According to rVV10, 1T-VS₂ (+2.4% uniaxial strain along [11-20]) has a volume per atom of 17.9 Å3/atom. According to HSE06+BSE, Sc2Ti2O7 [C2/m] has a ground-state direct-exciton binding energy of 1.157 eV, an excitation energy of the lowest-lying bright excitonic state of 4.458 eV and a refractive index at 589 nm including excitonic effects of 2.202. According to r2SCAN meta-GGA, alpha-ThSi2-type LaGe₂ (+0.5% uniaxial strain along [001]) has a lattice parameter a of 4.295 angstrom, a c-axis length of 15.71 angstrom, a density ρ of 6.514 g cm⁻³, an average distance from each atom to its closest neighbor of 2.793 angstrom, a shortest Ge–neighbor distance in the first coordination shell of 2.542 angstrom and a longest Ge–X distance (X = first-shell neighbor) of 2.567 angstrom. As measured, unstrained LaGe2 (α-ThSi2 type, I41/amd) has a = 4.321, c = 14.209 Å and a density of 7.059 g/cm³ (pycnometric). At the SevenNet-l3i5 (machine-learned potential) level, HfW₂C₂ [#71] shows a volume per atom of 12.8 Å3/atom.